Simulation summary

Sr4Cu2Al3 [C2/m], (110) surface, 7.8 Å film by HSEsol → work function Φ 2.5 eV